Formula & System & Theory & Remark & Result \\
\hline
one oxygen atom introduced into the amorphous Ni$_{60}$Nb$_{40}$ structure & mean across supercells & r2SCAN & not checked against measurements; an unconverged hop may be higher; a learned potential made the glass & zero-point correction to the activation energy of permeation (from triplet O2 gas) 0.01 eV \\
one sulfur atom introduced into the amorphous TaN structure & mean across supercells & r2SCAN & not checked against measurements; the glass itself settled at a saddle, which makes this unsure; one hop may have a higher saddle; leaves out a cell with no converged saddle; a learned potential made the glass & zero-point correction to the activation energy of permeation (from triplet S2 gas) 0.04 eV \\